Computed values

WOI3 [Immm] by DFT-r2SCAN -> low-frequency dielectric constant 17
BiSbF6 [Pm] by DFT-r2SCAN -> low-frequency dielectric constant 18